compound; symmetry; case; theory; result
NiCsO₂; C2/c; -; HSE06; "maximum absolute local magnetic moment on Ni (atomic-sphere integration) 0.80 μ_B; maximum absolute local magnetic moment on O (atomic-sphere integration) 0.13 μ_B"
Li₃IO₄; Pmn2₁; -; r2SCAN; "m*_DOS (electrons) 3.1 m0; electron effective density of states (Nc) at 300 K 1.3e+20 cm^-3; energy separation to the next conduction band 0.00 eV; m_h* 5.0 m0; m_dh* 9.3 m0; hole effective density of states (Nv) at 300 K 7.1e+20 cm^-3"
LaPdAuZn; R3m; -; r2SCAN; heat of formation -0.74 eV atom⁻¹
Ba2Ca2Sb2F; I4/mmm; -; r2SCAN+rVV10; "volume magnetization μ_0M 0.053 T; spin polarization ratio at the Fermi level 91 %"
GdRhPt; Imma; -; r2SCAN; net spin moment 2.40 μ_B/atom
MoK₂Br₅Cl; C2; -; r2SCAN+U+rVV10; "hole effective mass m_h* at 2° from [100] 1.3 m0; b-axis hole effective mass 1.4 m0; hole eff. mass (2° from ab-plane normal) 4.6 m0"
ZrAg4Zn5; P4/mmm; -; r2SCAN; "interband ε_2 at 0.5 eV 94; interband ε_2 at 0.75 eV 68; interband ε_2 at 1 eV 47; interband ε_2 at 1.25 eV 23; interband ε_2 at 1.5 eV 12; interband ε_2 at 2 eV 7.1"
GaCo₄Hf; F4̄3m; -; r2SCAN; "optical reflectivity R at 450 nm 54 %; optical reflectivity R at 550 nm 59 %; optical reflectivity R at 633 nm 63 %; optical reflectivity R at 650 nm 62 %"
V₃Ti₂KO₁₂; R3̄c; -; r2SCAN; "m_n* parallel to the (001) plane 1.7 m0; m_e*[001] 1.3 m0"
AgPd₈Te₂; C2/m; -; r2SCAN; "palladium 4d density of states at the Fermi energy per eV per palladium atom 0.38; silver 4d density of states at the Fermi energy per eV per silver atom 0.11; tellurium 5s density of states at the Fermi energy per eV per tellurium atom 0.049; tellurium 5p density of states at the Fermi energy per eV per tellurium atom 0.53"
Y2AgAu3; P4mm; -; r2SCAN; "lightness (L*) 76; CIELAB red-green coordinate a* 6; b* value 3; chroma (C*_ab) 7"
In₂Pt₂Ba; I4/mmm; -; r2SCAN; "average volume of barium atoms by Bader partitioning 26.7 Å^3; average volume of platinum atoms by Bader partitioning 27.7 Å^3; average volume of indium atoms by Bader partitioning 22.1 Å^3"
Mn2RhPd; Cmmm; -; r2SCAN; worst-axis resistivity scaling figure of merit ρ_0 × λ 13.8 ×10⁻¹⁶ Ω m²
RuCr₂; Fd3̄m; -; r2SCAN; atomic volume 12.1 Å³ per atom
Ca₂Rb₂CsBr₇; I4/mmm; -; r2SCAN+rVV10 shifted to the HSE06 gap; "energy at which direct absorption first reaches 1 per micrometre 5.70 eV; calculated absorption onset energy minus bandgap 0.23 eV; energy at which direct absorption first reaches 10 per micrometre 6.30 eV; direct absorption coefficient at 589 nm 0.00 per μm; ideal solar cell efficiency for a 0.5 μm thick absorber with direct absorption only 0.0 %"
Hf2TlC; P63/mmc; -; r2SCAN; "interband ε_2 at 3 eV 12; interband ε_2 at 5 eV 9.0"
Pd₂La; Cmcm; -; r2SCAN; "interband ε_2 at 3 eV 15; interband ε_2 at 5 eV 9.5"
Ir₂NbTiLa; I4̄m2; 193Ir Mössbauer spectrum; r2SCAN; isomeric shift of iridium referred to Ir metal 2.77 mm/s
ordered Hg₀.₅Cd₀.₅Te; Cm; -; r2SCAN+rVV10; "elastic modulus c44 17.4 GPa; elastic modulus c55 14.3 GPa; elastic modulus c66 9.9 GPa; elastic modulus c15 2.1 GPa; elastic modulus c25 4.7 GPa; elastic modulus c35 -6.6 GPa"
ZnPdTi; I4mm; -; r2SCAN; "σ_abs/V for a small spherical nanoparticle in water at λ = 400–700 nm 14 μm²/μm³; σ_abs/V for a small spherical nanoparticle in water at λ = 700–1350 nm 3.5 μm²/μm³"
SnSb₂Se₅; P1; -; r2SCAN+rVV10; "linear pressure coefficient of E_g -211 meV/GPa; calculated band gap volume deformation potential 2.25 eV; calculated volume deformation potential of the minimum direct band gap 1.08 eV; bulk modulus −V(∂P/∂V) 10.7 GPa"
SnTlSrNa; F4̄3m; -; r2SCAN shifted to the HSE06 gap; "static refractive index n(0) 8.80; high-frequency dielectric constant ε_∞ 77.5; refractive index at 589 nm 0.85; energy at which direct absorption first reaches 1 per micrometre 0.55 eV; calculated absorption onset energy minus bandgap 0.19 eV; energy at which direct absorption first reaches 10 per micrometre 0.65 eV"
NbVIr2Sn2; Pm; 119Sn Mössbauer spectrum; r2SCAN; ⟨δ⟩ relative to CaSnO₃ or SnO₂ 1.38 mm/s
NiFe₂Cr; Cmm2; -; r2SCAN; "average volume of chromium atoms by Bader partitioning 10.8 Å^3; average volume of iron atoms by Bader partitioning 11.4 Å^3; average volume of nickel atoms by Bader partitioning 11.6 Å^3"
Zn₂Pd₃Hf₂; C2/m; -; r2SCAN; "mean Bader charge on hafnium atoms 1.74 e; mean Bader charge on palladium atoms -1.12 e; mean Bader charge on zinc atoms -0.05 e"
AlAu₂Mg; P4/mmm; -; r2SCAN; "σ_abs/V for a small spherical nanoparticle in water at λ = 400–700 nm 7.9 μm²/μm³; σ_abs/V for a small spherical nanoparticle in water at λ = 700–1350 nm 2.3 μm²/μm³"
Sn₂Y₅Sb₂; Cmce; -; r2SCAN+rVV10; "V_zz(Sn) 10.6 ×10²¹ V/m²; EFG asymmetry parameter η at the Sn site 0.14; V_zz(Sb) -4.32 ×10²¹ V/m²; EFG asymmetry parameter η at the Sb site 0.52; absolute value of eQV_zz/h at the antimony nucleus 56.7 MHz; highest nuclear quadrupole resonance frequency of antimony 16.2 MHz"
IrAlAcO₆; P312; -; r2SCAN; atomic volume 13.4 Å³ per atom
Al₂Y₂Ca; P4/mbm; -; r2SCAN; electronic density of states at the Fermi level N(E_F) 0.60 per eV per atom
SnBi₆Se₁₀; R3̄m; -; r2SCAN+rVV10; calculated band gap 0.56 eV
Au6ZnSb; C2/m; -; r2SCAN; "optical reflectivity R at 450 nm 62 %; optical reflectivity R at 550 nm 66 %; optical reflectivity R at 633 nm 70 %; optical reflectivity R at 650 nm 71 %"
In₂CoLa₅; Pbam; -; r2SCAN; "number of electrons in occupied 5d states per La atom 2.2; band center ε_5d − E_F of occupied La states -1.31 eV; number of electrons in occupied 4f states per La atom 0.1; band center ε_4f − E_F of occupied La states -1.07 eV; number of electrons in occupied 3d states per Co atom 7.9; band center ε_3d − E_F of occupied Co states -1.76 eV"